DFT results

- CuBSSe (Cc), (010) slab, slab thickness = 10.8 Å: PET-OMAD-S (machine-learned potential) surface energy σ 0.38 J/m²
- Ti4V3C2N5 (P-1): r2SCAN lattice constant a 2.951 Å, unit-cell edge length b 6.693 Å, c-axis lattice parameter 7.270 Å
- Mg3TiRh4 (R-3m), (10-10) slab, slab thickness = 6.3 Å: PET-OMAD-S (machine-learned potential) surface energy σ 2.01 J/m²
- RuPt4Pd3 (I4/mmm), (100) slab, slab thickness = 7.7 Å: r2SCAN E_vac − E_F 5.30 eV
- HRhS2 (Pmn2_1), two-dimensional (2D) nanosheet, layer count 2: rVV10 electron affinity χ 5.08 eV
- RuCu4Ni4 (I4/mmm): MACE-MPA-0 (machine-learned potential) mean atomic volume 11.8 A^3/atom
- BaAg2BSe4 (I-42m), (100) slab, slab thickness = 13.6 Å: HSE06 (remark: doubtful: it includes the strain energy of another functional's geometry) surface energy σ 0.35 J/m²
- Ge5Si9C2 (Pmm2), Ga substituting for Ge (next to 1 C), 1 in 20: r2SCAN+SOC (remark: doubtful: it includes the strain energy of another functional's geometry) substitution energy 0.20 eV